Formula & System & Functional & Remark & Molecular adsorption energy (negative if bound) [eV] \\
\hline
bare amorphous HfO2 & MoO2Cl2 adsorbed on a full inhibitor layer of aniline (bound by aniline → C6H6N* + H*; 1.7 per nm²), less one molecule per cell,, 1.19 nm² cell & r2SCAN+rVV10 & not checked against measurements; one patch of a glass that a learned potential made; the reference layer relaxed to a lower form & -2.24 \\
bare Cu(111) & bis(ethylbenzene)molybdenum adsorbed, 1.48 nm² cell & RPBE//r2SCAN+rVV10 & not checked against measurements; a structure isn't fully relaxed; crowded by its periodic images; the adsorbed molecule is an ion & 0.06 \\
amorphous SiO2 surface with an OH density of 4.1 nm⁻² & trimethylgallium adsorbed on a full inhibitor layer of (dimethylamino)trimethylsilane (bound by SiMe3(NMe2) + H* → SiC3H9* + C2H7N; 2.8 per nm²), less one molecule per cell,, lateral cell area: 1.45 nm² & HSE06-D3(BJ)//r2SCAN+rVV10 & not checked against measurements; one patch of a glass that a learned potential made; the slab has a lower form & -0.63 \\
W(110) (clean surface) & MoO2Cl2 adsorbed on a full inhibitor layer of butanethiol (bound by BuSH → C4H9S* + ½ H2; 6.1 per nm²), lateral cell area: 1.48 nm² & optB88-vdW//r2SCAN+rVV10 & not checked against measurements; it binds more strongly between the inhibitors; the adsorbed precursor is ionized, so this holds only at about one per cell & -0.80 \\
bare Ru(0001) & triisobutylaluminium adsorbed on a full inhibitor layer of (dimethylamino)trimethylsilane (bound by SiMe3(NMe2) → SiC5H14N* + ½ H2; 1.9 per nm²), 1.57 nm² cell & rev-vdW-DF2//r2SCAN+rVV10 & not checked against measurements; the inhibitors move aside, over an unknown barrier & -0.86 \\
clean TiN(100) surface & bis(ethylcyclopentadienyl)ruthenium adsorbed on a full inhibitor layer of diethyl sulfide (bound by Et2S → C2H5S* + C2H5*; 2.2 per nm²), less one molecule per cell,, lateral cell area: 1.78 nm² & optB88-vdW//r2SCAN+rVV10 & not checked against measurements & -1.34 \\